ordered InCl0.5I0.5 (space group P4/mmm, #123); GGA-PBE; electron effective mass: 0.38 mₑ
HfSn3O8 (space group Cmmm, #65); GGA-PBEsol; electron effective mass: 0.27 mₑ
moissanite-6H (silicon carbide), uniaxial strain ε = -0.5% along [11-20]; GGA-PBE (remark: doubtful: the k-points may have missed a band edge, or a crossing of bands); electron effective mass: 0.50 mₑ [lab value: unstrained SiC (6H, P63mc): electron mass = 0.69 m_e]
Pb2SnCd2Se5 (space group R3m); GGA-PBEsol (remark: doubtful: the gap is so narrow that the bands may be inverted); electron effective mass: 0.17 mₑ
cubic rubidium lead bromide (space group Pm-3m, #221); GGA-PBEsol; electron effective mass: 0.18 mₑ
GeSiO4 (space group I-4); GGA-PBEsol; electron effective mass: 0.56 mₑ
Sn2HfZrO6 (space group P4/mmm, #123); GGA-PBEsol (remark: doubtful); electron effective mass: 0.24 mₑ
TiSiC2 (space group P3m1, #156), -1.5% isotropic strain within the (11-20) plane; GGA-PBEsol (remark: doubtful: the k-points may have missed a band edge, or a crossing of bands); electron effective mass: 0.84 mₑ
cubic CsSnBr3 (space group Pm-3m), -1% uniaxial strain along [110]; PBE+D3(BJ); electron effective mass: 0.11 mₑ
Sc2Al3B3N8 (space group Pm, #6), at p = 2 GPa; r²SCAN; electron effective mass: 1.49 mₑ
K2SbNbO6 (space group Pmm2, #25); GGA-PBEsol; electron effective mass: 0.25 mₑ
SnSi2O6 (space group C222, #21), in the GeSi2O6 lattice; GGA-PBEsol; electron effective mass: 0.62 mₑ
Zn3S2Se (space group P3m1, #156), +2.4% isotropic strain within the (11-20) plane; GGA-PBEsol; electron effective mass: 0.12 mₑ
GST124, two-dimensional crystal; GGA-PBE; electron effective mass: 0.09 mₑ
GeBi2Sb2Te7 (space group P3m1, #156), -0.8% isotropic strain within the (0001) plane; rev-vdW-DF2 (remark: doubtful: the gap is so narrow that the bands may be inverted); electron effective mass: 0.11 mₑ
CsKNb2O6 (space group P4/mmm, #123); GGA-PBE; electron effective mass: 0.39 mₑ